Computed values

## Zr3Sc3Ru2Rh4 (space group I4/mmm)
r2SCAN results
remark: without LO-TO splitting
ω$_{max}$(Γ): 293 cm^-1

## Al$_{4}$CO$_{4}$ (space group Cmc2$_{1}$), +0.75% strain applied along the [001] axis
DD-RSH-CAM results
computed smallest valence-to-conduction band gap at the same k-point: 6.776 eV

## ReAgF$_{6}$ (space group R$\bar{3}$)
r2SCAN results
maximum local spin moment: 1.125 μB

## ordered In$_{0.4}$Al$_{0.6}$P$_{0.8}$Sb$_{0.2}$ (space group R3m), (11$\bar{2}$0) in-plane biaxial strain of +2%
PBEsol results
minimum optical phonon frequency ω$_{min}$ at the Γ point (imaginary modes negative): 40.54 cm^-1